First-principles data

H atom transfer from adsorbed Ni(CH2CHCH2)2 to the Al-terminated Ni2Al3(10-11) surface, leaving Ni(CH2CHCH2)(CH2CHCH)* by rev-vdW-DF2 (remark: this method missed its lab check) -> activation energy from the adsorbed reactant 0.81 eV, transition-state energy referenced to the vapor-phase reactant -2.53 eV